Calculated properties

Q: What does r2SCAN+rVV10 give for In₃₂GeBi₃₀Te (space group Cm, #8)?
A: The magnetic moment per atom is 0.0 μB/atom.

Q: What does r2SCAN+rVV10 give for Nd7B8C8TeSeS3 (space group Aea2) (remark: 4f moments left out)?
A: The magnetic moment per atom is 0.0 μB/atom.

Task: estimate the r²SCAN result for BaRu4P3 (space group P4/mmm).
Answer: magnetic moment per atom 0.0 μB/atom

Q: What does r2SCAN+rVV10 give for Al3SbTe3 (space group Pc)?
A: The magnetic moment per atom is 0.0 μB/atom.